[DFT (r2SCAN)] scandium trialuminide (Al₃Sc) (space group Pm3̄m), vacancy-mediated migration of Ta, Al-substitutional, in a pair with V_Al, rich limits at Δμ_i = 0 or zero vacancy formation energy, whichever is reached first, without other compounds (remark: this method missed its lab check; sensitive to the numerical settings; diffusion in real samples may be far faster): activation energy of diffusion with equilibrium vacancies, Al-rich = 2.96 eV, activation energy of diffusion with equilibrium vacancies, Sc-rich = 2.31 eV
[PBEsol on r2SCAN geometries] copper (Cu) (space group Fm3̄m), vacancy-mediated migration of Mo, Cu-site substitutional–vacancy pair, vacancy also on the Cu site (remark: the same calculation in r2SCAN missed its lab check on differences between solutes): activation energy for diffusion including vacancy formation, thermal equilibrium vacancies = 2.14 eV, Q at fixed vacancy concentration = 0.89 eV
[PBEsol on r2SCAN geometries] Ta2AlC (space group P63/mmc), Cu migration by the vacancy mechanism, on Al's site, paired with a vacancy of Al (remark: the same calculation in r2SCAN missed its lab check; diffusion in real samples may be far faster): Q with thermal equilibrium vacancies (relative to bulk Al) = 3.82 eV
[PBEsol on r2SCAN geometries] RuAl (space group Pm-3m), Mg migration by the vacancy mechanism, on Ru's site, paired with a vacancy of Ru, rich limits set by the pure elements or spontaneous vacancies, ignoring other compounds (remark: the same calculation in r2SCAN missed its lab check; an upper bound; diffusion in real samples may be far faster): activation energy of diffusion with equilibrium vacancies, Ru-rich = 3.95 eV, activation energy of diffusion with equilibrium vacancies, Al-rich = 2.69 eV
[RPBE on r2SCAN geometries] ditantalum nitride (Ta₂N) (space group P3̄1m), vacancy-mediated migration of Mn, Ta-substitutional, in a pair with V_Ta, rich limits at Δμ_i = 0 or zero vacancy formation energy, whichever is reached first, without other compounds (remark: the same calculation in r2SCAN missed its lab check; diffusion in real samples may be far faster): activation energy of diffusion with equilibrium vacancies, Ta-rich = 5.10 eV, activation energy of diffusion with equilibrium vacancies, N-rich = 3.93 eV
[RPBE on r2SCAN geometries] vanadium mononitride (VN) (space group P6̄m2), vacancy-mediated migration of W, at a V lattice site with a paired V vacancy, rich limits bounded by the pure elements or by spontaneously forming vacancies, no competing compounds included (remark: the same calculation in r2SCAN missed its lab check; diffusion in real samples may be far faster): activation energy of diffusion with equilibrium vacancies, V-rich = 6.93 eV, activation energy of diffusion with equilibrium vacancies, N-rich = 4.98 eV
[RPBE on r2SCAN geometries] titanium disilicide (TiSi₂) (space group Fddd), vacancy-mediated migration of Zn, Si-site species + V_Si pair, cell setting a < b < c, chemical-potential range cut off by elemental precipitation or spontaneous vacancies, stability against other compounds not imposed (remark: the same calculation in r2SCAN missed its lab check; diffusion in real samples may be far faster): activation energy of diffusion with equilibrium vacancies, Ti-rich = 2.20 eV, activation energy of diffusion with equilibrium vacancies, Si-rich = 2.98 eV
[RPBE on r2SCAN geometries] tungsten carbide (WC) (space group P6̄m2), vacancy-mediated migration of Mo, W-substitutional, in a pair with V_W, rich limits at Δμ_i = 0 or zero vacancy formation energy, whichever is reached first, without other compounds (remark: the same calculation in r2SCAN missed its lab check; diffusion in real samples may be far faster): activation energy of diffusion with equilibrium vacancies, W-rich = 9.85 eV, activation energy of diffusion with equilibrium vacancies, C-rich = 9.45 eV
[DFT (r2SCAN)] Zr (space group P63/mmc), Ta migration by the vacancy mechanism, on Zr's site, paired with a vacancy of Zr (remark: this method missed its lab check on differences between solutes): activation energy for diffusion including vacancy formation, thermal equilibrium vacancies = 3.21 eV, Q at fixed vacancy concentration = 0.92 eV
[optB86b-vdW on r2SCAN geometries] pentatitanium trisilicide (Ti₅Si₃) (space group P6₃/mcm), vacancy-mediated migration of Co, Ti-substitutional, in a pair with V_Ti, rich limits at Δμ_i = 0 or zero vacancy formation energy, whichever is reached first, without other compounds (remark: the same calculation in r2SCAN missed its lab check; diffusion in real samples may be far faster): activation energy of diffusion with equilibrium vacancies, Ti-rich = 5.29 eV, activation energy of diffusion with equilibrium vacancies, Si-rich = 4.05 eV
[RPBE on r2SCAN geometries] molybdenum (Mo) (space group Im3̄m), vacancy-mediated migration of Cu, Mo-site substitutional–vacancy pair, vacancy also on the Mo site (remark: the same calculation in r2SCAN missed its lab check on differences between solutes): activation energy for diffusion including vacancy formation, thermal equilibrium vacancies = 3.78 eV, Q at fixed vacancy concentration = 0.99 eV
[PBEsol on r2SCAN geometries] dititanium nitride (Ti₂N) (space group P4₂/mnm), vacancy-mediated migration of Pt, Ti-substitutional, in a pair with V_Ti, rich limits at Δμ_i = 0 or zero vacancy formation energy, whichever is reached first, without other compounds (remark: the same calculation in r2SCAN missed its lab check; diffusion in real samples may be far faster): activation energy of diffusion with equilibrium vacancies, Ti-rich = 5.70 eV, activation energy of diffusion with equilibrium vacancies, N-rich = 3.49 eV
[RPBE on r2SCAN geometries] cobalt disilicide (CoSi₂) (space group Fm3̄m), vacancy-mediated migration of Ru, Co-substitutional, in a pair with V_Co, rich limits at Δμ_i = 0 or zero vacancy formation energy, whichever is reached first, without other compounds (remark: the same calculation in r2SCAN missed its lab check; an upper bound; diffusion in real samples may be far faster): activation energy of diffusion with equilibrium vacancies, Co-rich = 3.99 eV, activation energy of diffusion with equilibrium vacancies, Si-rich = 2.76 eV
[DFT (r2SCAN)] NbN (space group P-6m2), Al migration by the vacancy mechanism, on Nb's site, paired with a vacancy of Nb, rich limits set by the pure elements or spontaneous vacancies, ignoring other compounds (remark: this method missed its lab check; diffusion in real samples may be far faster): activation energy of diffusion with equilibrium vacancies, Nb-rich = 5.69 eV, activation energy of diffusion with equilibrium vacancies, N-rich = 3.03 eV
[DFT (r2SCAN)] niobium metal (Nb) (space group Im3̄m), Nb vacancy (v_{Nb}) diffusion, matrix self-diffusion: activation energy for diffusion including vacancy formation, thermal equilibrium vacancies = 3.34 eV
[optB86b-vdW on r2SCAN geometries] MoSi2 (space group I4/mmm), Au migration by the vacancy mechanism, on Si's site, paired with a vacancy of Si, rich limits set by the pure elements or spontaneous vacancies, ignoring other compounds (remark: the same calculation in r2SCAN missed its lab check; may not be converged with the cell's size; diffusion in real samples may be far faster): activation energy of diffusion with equilibrium vacancies, Mo-rich = 2.40 eV, activation energy of diffusion with equilibrium vacancies, Si-rich = 3.09 eV
[RPBE on r2SCAN geometries] copper dialuminide (CuAl₂) (space group I4/mcm), vacancy-mediated migration of Mo, Al-substitutional, in a pair with V_Al, rich limits at Δμ_i = 0 or zero vacancy formation energy, whichever is reached first, without other compounds (remark: the same calculation in r2SCAN missed its lab check; diffusion in real samples may be far faster): activation energy of diffusion with equilibrium vacancies, Cu-rich = 1.87 eV, activation energy of diffusion with equilibrium vacancies, Al-rich = 2.10 eV
[PBEsol on r2SCAN geometries] titanium monocarbide (TiC) (space group Fm3̄m), vacancy-mediated migration of W, Ti-substitutional, in a pair with V_Ti, rich limits at Δμ_i = 0 or zero vacancy formation energy, whichever is reached first, without other compounds (remark: the same calculation in r2SCAN missed its lab check; a lower, disordered structure isn't counted; a lower path may be missing; diffusion in real samples may be far faster): activation energy of diffusion with equilibrium vacancies, Ti-rich = 10.40 eV, activation energy of diffusion with equilibrium vacancies, C-rich = 9.73 eV
[optB86b-vdW on r2SCAN geometries] Os (space group P63/mmc), Mo migration by the vacancy mechanism, on Os's site, paired with a vacancy of Os (remark: the same calculation in r2SCAN missed its lab check on differences between solutes): activation energy for diffusion including vacancy formation, thermal equilibrium vacancies = 6.41 eV, Q at fixed vacancy concentration = 3.10 eV
[DFT (r2SCAN)] titanium trialuminide (TiAl₃) (space group I4/mmm), vacancy-mediated migration of Mg, Al-substitutional, in a pair with V_Al, rich limits at Δμ_i = 0 or zero vacancy formation energy, whichever is reached first, without other compounds (remark: this method missed its lab check; an upper bound; diffusion in real samples may be far faster): activation energy of diffusion with equilibrium vacancies, Ti-rich = 2.94 eV, activation energy of diffusion with equilibrium vacancies, Al-rich = 3.52 eV
[optB86b-vdW on r2SCAN geometries] tungsten (W) (space group Im3̄m), vacancy-mediated migration of Ru, W-site substitutional–vacancy pair, vacancy also on the W site (remark: the same calculation in r2SCAN missed its lab check on differences between solutes): activation energy for diffusion including vacancy formation, thermal equilibrium vacancies = 4.43 eV, Q at fixed vacancy concentration = 1.15 eV
[PBEsol on r2SCAN geometries] AlTiN₂ (space group I4₁/amd), vacancy-mediated migration of Au, alloy with ordered site occupancy, diffusing atom at a N lattice site, forming a pair with a missing N atom (remark: the same calculation in r2SCAN missed its lab check; diffusion in real samples may be far faster): activation energy of diffusion with equilibrium vacancies, referenced to N₂ = 6.34 eV
[DFT (r2SCAN)] AlTi₂C (space group P6₃/mmc), vacancy-mediated migration of Co, Al-site substitutional–vacancy pair, vacancy also on the Al site (remark: this method missed its lab check; a lower path may be missing; diffusion in real samples may be far faster): Q with thermal equilibrium vacancies (relative to bulk Al) = 3.77 eV
[optB86b-vdW on r2SCAN geometries] rhenium (Re) (space group P6₃/mmc), vacancy-mediated migration of Ta, Re-site substitutional–vacancy pair, vacancy also on the Re site (remark: the same calculation in r2SCAN missed its lab check on differences between solutes): activation energy for diffusion including vacancy formation, thermal equilibrium vacancies = 4.79 eV, Q at fixed vacancy concentration = 1.46 eV
[PBEsol on r2SCAN geometries] tungsten disilicide (WSi₂) (space group I4/mmm), vacancy-mediated migration of Co, Si-substitutional, in a pair with V_Si, rich limits at Δμ_i = 0 or zero vacancy formation energy, whichever is reached first, without other compounds (remark: the same calculation in r2SCAN missed its lab check; may not be converged with the cell's size; the lone guest isn't fully relaxed; diffusion in real samples may be far faster): activation energy of diffusion with equilibrium vacancies, W-rich = 2.09 eV, activation energy of diffusion with equilibrium vacancies, Si-rich = 2.76 eV
[DFT (r2SCAN)] tantalum monocarbide (TaC) (space group Fm3̄m), vacancy-mediated migration of Li, Ta-substitutional, in a pair with V_Ta, rich limits at Δμ_i = 0 or zero vacancy formation energy, whichever is reached first, without other compounds (remark: this method missed its lab check; the lowest pair isn't fully relaxed; may not be converged with the cell's size; diffusion in real samples may be far faster): activation energy of diffusion with equilibrium vacancies, Ta-rich = 7.51 eV, activation energy of diffusion with equilibrium vacancies, C-rich = 6.88 eV
[PBEsol on r2SCAN geometries] tungsten semicarbide (W₂C) (space group P3̄1m), vacancy-mediated migration of Mo, W-substitutional, in a pair with V_W, rich limits at Δμ_i = 0 or zero vacancy formation energy, whichever is reached first, without other compounds (remark: the same calculation in r2SCAN missed its lab check; diffusion in real samples may be far faster): activation energy of diffusion with equilibrium vacancies, W-rich = 4.64 eV, activation energy of diffusion with equilibrium vacancies, C-rich = 4.54 eV
[PBEsol on r2SCAN geometries] TaTiN₂ (space group I4₁/amd), vacancy-mediated migration of Ni, alloy with ordered site occupancy, diffusing atom at a N lattice site, forming a pair with a missing N atom (remark: the same calculation in r2SCAN missed its lab check; diffusion in real samples may be far faster): activation energy of diffusion with equilibrium vacancies, referenced to N₂ = 4.82 eV
[optB86b-vdW on r2SCAN geometries] nickel monoaluminide (NiAl) (space group Pm3̄m), vacancy-mediated migration of Co, Ni-substitutional, in a pair with V_Ni, rich limits at Δμ_i = 0 or zero vacancy formation energy, whichever is reached first, without other compounds (remark: the same calculation in r2SCAN missed its lab check; an upper bound; diffusion in real samples may be far faster): activation energy of diffusion with equilibrium vacancies, Ni-rich = 4.01 eV, activation energy of diffusion with equilibrium vacancies, Al-rich = 2.95 eV
[PBEsol on r2SCAN geometries] zirconium mononitride (ZrN) (space group Fm3̄m), vacancy-mediated migration of Ag, N-substitutional, in a pair with V_N, rich limits at Δμ_i = 0 or zero vacancy formation energy, whichever is reached first, without other compounds (remark: the same calculation in r2SCAN missed its lab check; diffusion in real samples may be far faster): activation energy of diffusion with equilibrium vacancies, Zr-rich = 3.26 eV, activation energy of diffusion with equilibrium vacancies, N-rich = 6.23 eV
[PBEsol on r2SCAN geometries] vanadium aluminum carbide (V₂AlC) (space group P6₃/mmc), vacancy-mediated migration of Si, Al-site substitutional–vacancy pair, vacancy also on the Al site (remark: the same calculation in r2SCAN missed its lab check; diffusion in real samples may be far faster): Q with thermal equilibrium vacancies (relative to bulk Al) = 3.61 eV
[DFT (r2SCAN)] molybdenum mononitride (MoN) (space group Pnma), vacancy-mediated migration of Ag, replacing molybdenum, paired with a molybdenum vacancy, axes b < c < a, rich limits from the pure elements or spontaneous vacancy formation, competing compounds not considered (remark: this method missed its lab check; the perfect host can distort, which makes this less sure; a structure wasn't relaxed in its final electronic state; diffusion in real samples may be far faster): activation energy of diffusion with equilibrium vacancies, Mo-rich = 3.31 eV, activation energy of diffusion with equilibrium vacancies, N-rich = 2.29 eV